Simulation summary

diffusion of the Sc vacancy along the Σ3 (112)[1-10] symmetric tilt grain boundary in L12 Al3Sc by DFT-r2SCAN (remark: not checked against measurements) => migration energy barrier in the [11̄0] direction 1.41 eV, migration energy barrier in the [111̄] direction 2.72 eV, migration barrier along the easiest direction, referenced to bulk -2.46 eV, migration barrier in the easiest direction minus the bulk's, plus the segregation energy -2.85 eV
individual Cl atom on the (110) surface of Ta by r²SCAN+rVV10 => d_min(adatom–Ta) at the saddle point of the lowest-energy hopping path 2.49 Å, adatom height at the transition state of the easiest hop, relative to the clean surface's outermost atom 1.98 Å, Bader charge at the saddle point of the lowest-barrier hop -0.70 e, magnitude of the adatom's Hirshfeld magnetic moment (spin only) at the easiest hop's transition state 0.00 Bohr magnetons
rutile-type TiO₂–GeO₂ superlattice with (100) interfaces, alternating 3 and 1 cation planes, zero stress, space group P2/m, ideal rutile axes by PBEsol on r²SCAN+rVV10 geometries (remark: not checked against measurements) => mean Z*aa(O) -2.76 e, average Born effective charge of O along the b axis -2.78 e, mean cc component of the Born effective charge tensor of O -3.43 e
dissociation of adsorbed RuF₃ into adsorbed RuF₂ and F on Ru(0001) by harmonic transition-state theory on r²SCAN+rVV10//rev-vdW-DF2 (remark: the same calculation in rev-vdW-DF2 missed its lab check on barriers) => decadic logarithm of the forward rate coefficient in s⁻¹ at 200 °C 8.4, decadic logarithm of the forward rate coefficient in s⁻¹ at 300 °C 9.3, decadic logarithm of the forward rate coefficient in s⁻¹ at 400 °C 9.9, log10(k_rev/s⁻¹) at 300 °C, per site at unit coverages 8.6
amorphous In-Ga-Zn oxide (In:Ga:Zn = 1:3:2), O atom (neighbours Ga at 1.87 Å (which has 5 O), Ga at 1.90 Å (4 O), Zn at 1.98 Å (4 O); 3.96 Å from the defect) at an O vacancy (charge +2; the missing O was bonded to 1 In, 1 Ga and 1 Zn; nearest metals In at 2.2 Å, Ga at 2.5 Å, Zn at 2.7 Å, Zn at 3.0 Å and Ga at 3.8 Å), 1 eV broadening, energy scale calibrated to ZnO's measured peak by LAK with a full core hole on r²SCAN geometries (remark: not checked against measurements; a learned potential made the glass; includes a lasting rearrangement of the glass) => maximum cross-section σ_max of the 1st of 2 O K-edge absorption peaks 1.28 Mb, cross section at the 2nd of 2 maxima in the O K-edge NEXAFS 0.60 Mb
MgCp2 adsorbed on dried amorphous SiO2, with strained, exposed Si and 1.4 free OH per nm², coverage 0.69 per nm², reacted: split into MgC5H5 (on O) and C5H5 (on Si), 5 Mg-C bonds opened by r²SCAN+rVV10 (remark: this method missed its lab check; one small patch, and a learned potential made the glass; the surface is metastable, as it has a lower form; other products may be lower) => ΔE_ads, reactive, from the gas phase (exothermic < 0) -2.38 eV
isolated AlN(112̄0) slab of 10 cation planes built from the P6_3mc wurtzite phase, 1 H₂O adsorbed on each surface per 27 Å² cell by one-shot HSE06 on r²SCAN+rVV10 orbitals and geometries (remark: not checked against measurements; sensitive to the arrangement of H) => ionisation potential shift relative to the clean slab (measured from the bulk valence band maximum, averaged over the two faces) 0.15 eV
amorphous Ga2O3, Ga atom (bonded to 5 O; 2.54 Å from the defect) at interstitial H (charge -1; as a hydroxyl; nearest metals Ga at 2.0 Å, Ga at 2.5 Å, Ga at 2.5 Å, Ga at 3.1 Å and Ga at 3.7 Å) by DFT-r2SCAN (remark: not checked against measurements; a learned potential made the glass; metals trap two of the electrons, and in HSE06 such forms are almost never as stable as charge +1; without the cell's charged background, about 0.2 eV higher per unit of positive charge; with the core hole its sign may differ) => initial-state ΔBE(Ga 1s) vs. the Ga mean in the defect-free film -0.38 eV, initial-state ΔBE(Ga 1s) vs. the same atom without the defect -0.46 eV
SrPtSn [Pnma], r2SCAN structure, axes b < a < c by r²SCAN + SOC + Boltzmann transport with a constant mean free path (remark: the same calculation in r2SCAN missed its lab check; the mean Hall coefficient's sign depends on the scattering that is assumed) => ordinary RH at 295 K (H ∥ a, low-field limit, negative if electron-like) 1.42 ×10⁻¹⁰ m³/C, low-field Hall coefficient R0 for H ∥ b at T = 295 K -2.76 ×10⁻¹⁰ m³/C, ordinary Hall coefficient R0 in the low-field limit (T = 295 K, H ∥ c, negative for electrons) 0.075 ×10⁻¹⁰ m³/C, ordinary RH at 295 K (low-field limit, directional average, negative if electron-like) -0.421 ×10⁻¹⁰ m³/C
tetragonal MoSi₂(110)/TiN(111) CSL heterointerface (Ti-terminated TiN) with interstitial H, one solute atom per 0.71 nm², with TiN strained 0.9% and 0.6% to fit a 4:9 surface-cell match at 0.1° rotation by DFT-r2SCAN (remark: not checked against measurements; an idealized interface, with no sites tried inside the TiN; the conductor would break within itself first) => energy to move a solute from an interstitial site in bulk MoSi₂ to the MoSi₂ fracture surface (negative if bound) -1.59 eV
TiN(111) capped by 1 ML O in the next-layer N positions, with one in three O bearing H, reaction O-H* + Hf(NMe2)4 → O-Hf(NMe2)3* + HNMe2 (with further changes of bonds; Hf(NMe2)4 = tetrakis(dimethylamido)hafnium), in-plane cell area 0.93 nm² by r²SCAN+rVV10 (remark: other bonds change too) => interatomic distance across the newly formed Hf–O bond in the relaxed product 2.14 Å
Ge in place of Cu at a Σ5 symmetric tilt grain boundary in FCC Cu (boundary plane (210), tilt axis [001]), one germanium atom for every 0.14 nm² of grain boundary, elongated normal to it at 0 K with transverse dimensions constrained, 30-site bicrystal of least width 3.6 Å, boundaries separated by 12 Å, strain based on the clean bicrystal's length, positive values tensile by DFT-PBEsol => tensile stress at 0% strain -3.6 GPa, tensile stress at 3% strain 2.7 GPa, tensile stress at 6% strain 7.9 GPa, tensile stress at 9% strain 12.0 GPa, tensile stress at 12% strain 14.3 GPa, tensile stress at 15% strain 15.9 GPa